Benchmark for HfSSe (P-3m1)

Lattice constant c
- experiment: 6.061 Å (CdI2 type)
- experiment: 6.006 Å (CdI2 type)
- calculated, r2SCAN+rVV10: 12.1 Å
- calculated, rev-vdW-DF2: 12 Å
- calculated, r2SCAN+D3(BJ): 12.07 Å
- calculated, PBE+D3(BJ): 11.85 Å

Static dielectric constant
- experiment: 37 (CdI2 type, in the basal plane, 298 K, infrared reflectance)
- calculated, PBE+D3(BJ): 36.57

Electronic dielectric constant
- experiment: 9.8 (CdI2 type, in the basal plane, 298 K, infrared reflectance)
- calculated, PBE+D3(BJ): 11.08

Lattice constant a
- experiment: 3.694 Å (CdI2 type)
- experiment: 3.682 Å (CdI2 type)
- calculated, r2SCAN+D3(BJ): 3.682 Å
- calculated, PBE+D3(BJ): 3.657 Å
- calculated, rev-vdW-DF2: 3.673 Å
- calculated, r2SCAN+rVV10: 3.69 Å